Calculated properties

We ran r2SCAN on AgPdPt2O6 (space group #65) and found that its L* is 66, its color coordinate a* is 0.00, its CIE b* is 0.00 and its CIE 1976 a,b chroma is 0.00. When ScAgGaSn (space group #47) is calculated with r2SCAN, the L* is 83, the color coordinate a* is -3, the CIE b* is 2 and the CIE 1976 a,b chroma is 3. We ran r2SCAN on SrRh2SiP (space group #107) and found that its L* is 74, its color coordinate a* is 0.00, its CIE b* is 3 and its CIE 1976 a,b chroma is 3. We ran r2SCAN on Y2Cu15Al2 (space group #166) and found that its L* is 84, its color coordinate a* is 2, its CIE b* is 4 and its CIE 1976 a,b chroma is 4. When B1 HoP is calculated with r2SCAN, the L* is 66, the color coordinate a* is 2, the CIE b* is 2 and the CIE 1976 a,b chroma is 2. We ran r2SCAN on ScNiRh2 (space group #123) and found that its L* is 79, its color coordinate a* is 4, its CIE b* is -2 and its CIE 1976 a,b chroma is 5. When ScHf3Al8 (space group #160) is calculated with r2SCAN, the L* is 83, the color coordinate a* is -2, the CIE b* is 2 and the CIE 1976 a,b chroma is 3. When Rh2PtSn4 (space group #166) is calculated with r2SCAN, the L* is 74, the color coordinate a* is 2, the CIE b* is -2 and the CIE 1976 a,b chroma is 3. When Au4In2SnBi (space group #69) is calculated with r2SCAN, the L* is 92, the color coordinate a* is -2, the CIE b* is -1 and the CIE 1976 a,b chroma is 3. When Hf (space group #166) is calculated with r2SCAN, the L* is 79, the color coordinate a* is -1, the CIE b* is 3 and the CIE 1976 a,b chroma is 3. We ran r2SCAN on Zr4BS3 (space group Cmmm) and found that its L* is 75, its color coordinate a* is 1, its CIE b* is 14 and its CIE 1976 a,b chroma is 14. We ran r²SCAN+rVV10 on Sr2Au2BiSb (space group #187) and found that its L* is 78, its color coordinate a* is -1, its CIE b* is 3 and its CIE 1976 a,b chroma is 3. When TiTa2Si2 (space group #127) is calculated with r2SCAN, the L* is 78, the color coordinate a* is 1, the CIE b* is 9 and the CIE 1976 a,b chroma is 9. We ran r2SCAN on Hf2Mn3Ge (space group #166) and found that its L* is 77, its color coordinate a* is 2, its CIE b* is 4 and its CIE 1976 a,b chroma is 4. When Ag4SF4 (space group #12) is calculated with r2SCAN, the L* is 52, the color coordinate a* is 5, the CIE b* is 7 and the CIE 1976 a,b chroma is 8. We ran r2SCAN on BaZnAlSi2 (space group #119) and found that its L* is 79, its color coordinate a* is -1, its CIE b* is -1 and its CIE 1976 a,b chroma is 1.